DFT results

## IrAu5 (Cmmm)
PBEsol results
enthalpy of formation: 0.23 eV per atom

## PdSe (P6_3/mmc)
LDA results
enthalpy of formation: -0.30 eV per atom

## Co4Cu3 (R-3m)
SevenNet-l3i5 (machine-learned potential) results
enthalpy of formation: 0.03 eV per atom

## Ba2AsH (P4/nmm)
PBEsol results
enthalpy of formation: -0.91 eV per atom

## SnTiH6 (Fm-3m)
PBEsol results
enthalpy of formation: 0.36 eV per atom

## Sr3Mg2Sb4 (C2/m)
MACE-MPA-0 (machine-learned potential) results
enthalpy of formation: -0.83 eV per atom

## Cs2Cu2HfSe4 (C2)
SCAN+rVV10 results
remark: doubtful: it includes the strain energy of another functional's geometry
enthalpy of formation: -0.98 eV per atom

## Y6CSb2S3 (C2/m)
vdW-DF-C09 results
remark: doubtful: it includes the strain energy of another functional's geometry
enthalpy of formation: -1.62 eV per atom

## Ga4P3As (I-42m)
r2SCAN results
enthalpy of formation: -0.50 eV per atom

## VMo2Si3C6 (P3m1)
HSE06 results
remark: doubtful: it includes the strain energy of another functional's geometry
enthalpy of formation: 0.19 eV per atom

## ScBN2 (P21/m)
HSE06+D3(BJ) results
remark: doubtful: it includes the strain energy of another functional's geometry
enthalpy of formation: -0.56 eV per atom

## C4H12I2CuN20 (P4nc)
SevenNet-l3i5+D3(BJ) (machine-learned potential) results
remark: doubtful: it relaxed to a cell whose proportions differ from the given one's by over 8%
enthalpy of formation: -0.05 eV per atom

## RbHfBr3 (P6_3/mmc)
LDA results
enthalpy of formation: -1.65 eV per atom

## Y2Ag2In3 (C2/m)
LDA results
remark: doubtful: it includes the strain energy of another functional's geometry
enthalpy of formation: -0.39 eV per atom

## NaBiSn2O6 (C2/m)
HSE06 results
enthalpy of formation: -1.38 eV per atom

## Ru6Ag6CuNi3 (Fmm2)
PBEsol results
enthalpy of formation: 0.40 eV per atom